Calculated properties

| compound | case | method | remark | ΔS_r(T = 298 K, P = 1 bar) [J/(mol K)] | change in zero-point energy on reaction [kJ/mol] |
|---|---|---|---|---|---|
| gas-phase reaction Ru(cyclo[CHCHCHCHN])(EtCp) + Si(NH2)4 → Ru(EtCp)(NH2) + Si(NH2)3(cyclo[NCHCHCHCH]) | second reactant: a molecular model of an amino group; surface modeled: silicon nitride | ωB97X-D3(BJ) | - | 37.2 | -3.9 |
| gas-phase reaction Al(CH3)3 + cyclo[OSiH2OSiH2] → Al(OSiH2OSiH2CH3)(CH3)2 | second reactant: a molecular model of a siloxane ring of two Si; surface modeled: silica | ωB97X-D3(BJ) | the new group bends back onto the metal, which a surface may not allow | -149.4 | 9.7 |
| gas-phase reaction Ru(C6H6)(chd) + Si(O)(OSiH3)3 → Ru(cyclo[CH2CHCHCHCHCH])(C6H6) + Si(OH)(OSiH3)3 | second reactant: a molecular model of a non-bridging oxygen, which is an Si-O radical; surface modeled: silica; chd: 1,3-cyclohexadiene | ωB97X-D3(BJ) | - | -2.9 | -5.2 |
| protolytic elimination of CH4 from SiH(CH3)3 + HCOOH to form SiH(CH3)2(OCHO) in the gas phase | - | ωB97X-D3(BJ) | - | -20.0 | -2.6 |
| gas-phase abstraction Ni(tmeda)Cl2 + CH3 → Ni(CH3N(CH3)CH2CHN(CH3)CH3)Cl2 + CH4 | tmeda: tetramethylethylenediamine | ωB97X-D3(BJ) | spin-contaminated | 9.0 | 3.3 |
| the gas-phase insertion Al(CH3)2Cl + SiF2 → Al(SiClF2)(CH3)2 | - | ωB97X-D3(BJ) | - | -155.9 | 6.4 |
| homogeneous gas-phase silylation step CuCl + SiH2Cl2 → Cu(SiHCl2) + HCl | - | ωB97X-D3(BJ) | - | 2.6 | -5.4 |
| the gas-phase insertion SiHCl3 + SiH2 → SiH2ClSiHCl2 | - | ωB97X-D3(BJ) | - | -137.8 | 15.3 |
| gas-phase reaction HfCl4 + Si(NH2)(OSiH3)3 → Hf(NH2)Cl3 + SiCl(OSiH3)3 | second reactant: a molecular model of an amino group on oxide; surface modeled: silicon oxynitride | ωB97X-D3(BJ) | the pair has a much lower bound form, so the molecule may stay on the site instead | 47.9 | -4.3 |
| the gas-phase addition WOCl4 + BH3 → WH(BH2O)Cl4 | - | ωB97X-D3(BJ) | a species has a lower, rearranged form | -114.4 | 9.3 |
| RhF6 + CH3 → RhF5 + CH3F (abstraction, gas phase) | - | ωB97X-D3(BJ) | - | 32.8 | 17.2 |
| MoCl5 + CH3CH(CH3)OH → Mo(CH3CH(CH3)O)Cl4 + HCl (protonolysis, gas phase) | - | ωB97X-D3(BJ) | - | -28.8 | -10.7 |
| protolytic elimination of HF from AlF3 + N2H4 to form Al(NH2NH)F2 in the gas phase | - | ωB97X-D3(BJ) | - | -8.9 | -8.2 |
| gas-phase ligand-exchange reaction MoO2I2 + BH3 → MoH(O)2I + BH2I | - | ωB97X-D3(BJ) | - | 26.0 | 0.5 |
| protolytic elimination of HCl from MoCl4 + CH3OH to form Mo(CH3O)Cl3 in the gas phase | - | ωB97X-D3(BJ) | - | 5.5 | -10.6 |
| protolytic elimination of CH3CHCH2 from Rh(CH2CHCH2)3 + N2H4 to form Rh(CH2CHCH2)2(NH2NH) in the gas phase | - | ωB97X-D3(BJ) | - | 13.7 | -2.7 |
| MoO2I2 + SiH4 → MoO(SiH3)(OH)I2 (addition, gas phase) | - | ωB97X-D3(BJ) | - | -135.4 | 13.8 |
| gas-phase oxygen atom transfer reaction WO3 + CO → WO2 + CO2 | - | ωB97X-D3(BJ) | spin-contaminated | -0.4 | 8.2 |
| the gas-phase reaction MoO2Br2 + cyclo[OSiH2OSiH2] → MoO2(OSiH2OSiH2Br)Br | second reactant: a molecular model of a siloxane ring of two Si; surface modeled: silica | ωB97X-D3(BJ) | - | -149.7 | 3.6 |
| RuOF4 + SiH3 → RuOF3 + SiH3F (abstraction, gas phase) | - | ωB97X-D3(BJ) | - | 34.4 | 4.9 |
| the gas-phase protolysis Rh(acac)(cod) + HCOOH → Rh(HCOO)(cod) + Hacac | Hacac: acetylacetone (enol), acac: acetylacetonate, cod: 1,5-cyclooctadiene | ωB97X-D3(BJ) | - | 18.9 | -1.4 |
| gas-phase abstraction Mo(PhEt)2 + H → Mo(cyclo[C(CHCH3)CHCHCHCHCH])(PhEt) + H2 | PhEt: ethylbenzene | ωB97X-D3(BJ) | - | 33.8 | -10.1 |
| gas-phase ligand-exchange reaction WCl6 + Zn(C2H5)2 → W(C2H5)Cl5 + Zn(C2H5)Cl | - | ωB97X-D3(BJ) | - | 16.8 | 2.5 |
| gas-phase reaction MoOCl4 + SiF(OH)(OSiH3)2 → MoO(OSiF(OSiH3)2)Cl3 + HCl | second reactant: a molecular model of a silanol beside a fluoride; surface modeled: silica | ωB97X-D3(BJ) | - | -61.6 | -6.7 |